First-principles data

compound	system	functional	bond length B-N (the shortest at the defect) [Å]
aluminium nitride	substitutional B on the Al site complexed with substitutional Ca on the Al site, Cs-symmetric defect, net charge 0	HSE06 at r2SCAN's lattice	1.436